At the PET-MAD-S 1.6 (machine-learned potential) level, V2In (Cmcm) (remark: doubtful: the cells may differ in a second way, such as a distortion that only some of them made, so their differences needn't come from the stated change) shows a formation energy per atom of 0.06 eV/atom.
At the DFT-PBEsol level, Mg5P4Sr (P-3m1) shows a formation energy per atom of -0.81 eV/atom.
At the RPA@r2SCAN level, B2 LaMg (Pm-3m) shows a formation energy per atom of -0.14 eV/atom. Experimentally, it has a formation enthalpy of -4.3 kcal/mol, or -0.0932 eV/atom (298 K).
According to PBEsol+D3(BJ), Cu2Ge2SSe3 (Cmmm) (remark: doubtful: it includes the strain energy of another functional's geometry) has a formation energy per atom of -0.14 eV/atom.